First-principles data

| Compound | Symmetry | System | Theory | Remark | Result |
|---|---|---|---|---|---|
| pristine Ag(111) | - | ordered monolayer of the sulfonic acid C8H18O3S (R-SO3H → RSO3* + ½ H2, R = octyl), 3.97 molecules per nm², 2 per cell | rev-vdW-DF2 | this kind of calculation missed its lab check; such changes were mostly too negative | work function change upon coating -1.04 eV |
| TaBr₅* → TaBr₄* + Br* on the Si-terminated TaSi₂(10-12) surface with 3.9 N(CH₃)₂/nm² preadsorbed | - | 1.53 nm² cell | RPBE//rev-vdW-DF2 | the surface itself rearranges; it binds differently on the clean surface | ΔΔE_TS (covered − clean, each vs. gas phase) 1.70 eV |
| metal-ferroelectric-metal stack of (001)-oriented P4mm PbZr₀.₅Ti₀.₅O₃ and Ni(001) electrodes at zero bias | - | 16 cation planes thick, ending in (Zr,Ti)O2 below and PbO above, ordered alloy, fcc Ni strained to fit the film, single domain, polarized toward the top interface | RPBE on r2SCAN+rVV10 geometries | not checked against measurements | out-of-plane electric field Ez inside the film (negative if antiparallel to P) -1.3 MV/cm |
| C_i in the interfacial region of Si₄O₅N₂ on Si(001) | - | 0.7 Å into the Si from interface 2, bonded to 1 H + 3 Si at charge +2, bonded to 3 Si at charge -2, Fermi level at the VBM of Si, against graphite | r²SCAN | one site in one model; not checked against measurements | defect formation energy in charge state 0 1.97 eV |
| silicon-rich hydrogenated amorphous silicon nitride (SiN:H) with 13% H (modelled as Si52N56H16) | - | reaction Si-N + HBr → Si-Br + H-N of one molecule with one Si-N bond, at one 1.75 Å bond picked as typical, with the attacked Si bonded to 1 H and 3 N, and the leaving N to 3 Si at angles of 108° and 133° to the bond | PBE0-D3(BJ) on r2SCAN+rVV10 geometries | barely checked against measurements; the glass is a bond-switching model; probably about 0.2 eV too low, to judge by coupled cluster on molecules; the highest of 2 saddles | barrier height ΔE‡ relative to the infinitely separated molecule and glass 2.03 eV; activation barrier ΔE‡ referenced to the molecule's most stable precursor state at the bond 0.60 eV |
| the aqueous cleavage of the Y-O bond of YCl2(H2O)-OY(OH)2(H2O) (a cluster model of Y2O3) by HF with H3O⁺ | - | 3 further explicit waters, etchant at 1 mol/L, its parts already together, a path on which the metal first binds the new group | LC-ωPBE-D3(BJ)/SMD//B3LYP-D4 | this method missed its lab check; includes the metal's uptake of water; the metal may hold too few waters; forms with a further bridge, which can be much lower, were left out | free energy of the second transition state (Y–O bond breaking) relative to the isolated reactants at 25 °C -184.8 kJ mol⁻¹; relative Gibbs energy of the post-reaction complex (25 °C, separated reactants as zero) -209.3 kJ mol⁻¹ |
| ordered Ga₀.₈₇₅Al₀.₁₂₅As | F-43m, no. 216 | W incorporated on the Al sublattice, an ordered alloy | r2SCAN with HSE06 band edges | - | 0–0 transition energy for hole capture starting from charge state 0 0.95 eV; E_rel (h⁺ capture at q = 0) 0.06 eV; free-to-bound emission linewidth at room temperature (hole capture in charge state 0) 0.13 eV |
| HiPr-amd adsorbed on Ni/Si-terminated NiSi(010) (axes b < a < c) | - | HiPr-amd: N,N'-diisopropylacetamidine | r2SCAN+rVV10//rev-vdW-DF2 | the same calculation in rev-vdW-DF2 missed its lab check | ΔE_ads (negative for stable adsorption) -2.70 eV; E_form (ref. CH₄(g), NH₃(g), H₂(g)) 4.90 eV |
| Ta-terminated (0001) face of θ-TaN | - | ordered monolayer of the amine C10H6F17N (R-NH2 → RNH2*, R = 1H,1H,2H,2H-perfluorodecyl), 3.84 molecules per nm², 2 per cell | r2SCAN+rVV10 on rev-vdW-DF2 geometries | not checked against measurements | work function Φ of the uncoated substrate 5.24 eV |
| hydroxylated hexagonal La2O3(0001), with 10.0 OH per nm² | - | O atom (in CHO2; bonded to C, and to 2 La of the surface; accepting an H bond from O) of the adsorbed product of the step OH* + HCOOH → O2CH* + H2O, coverage 0.83 per nm² | HSE06 ΔSCF on r2SCAN+rVV10 geometries | its lab check passed, but had no case like this; one of several forms of this termination; the surface is metastable, as it has a lower form; the product may have lower forms; a little less sure, as it converged slowly | O 1s binding energy (referenced to the vacuum level of the adsorbate-free surface, calibrated to one measured line) 535.85 eV |
| AlH(CH₃)₂* → Al(CH₃)₂* + H* on Al/Ni-terminated NiAl(110) with 3.2 preadsorbed PF₃ per nm² | - | 0.94 nm² cell | rev-vdW-DF2 | this method missed its lab check on clean surfaces' barriers | ETS − EIS, with the adsorbed reactant as initial state 0.09 eV; reverse activation energy relative to the separately adsorbed products 0.20 eV; ETS relative to the gas-phase reactant -1.52 eV; ΔΔE_TS (covered − clean, each vs. gas phase) 0.20 eV |
| C | Fd-3m | Au on C's site, charge +1, spin 1, about C3v symmetry, nucleus: Au with 7 C at 1.90 to 2.52 Å, part of the defect and with the most spin | DD-PBE0 on HSE06 geometries | - | ∫(ρ↑ − ρ↓) dV over the atom's Voronoi cell 0.377 electrons |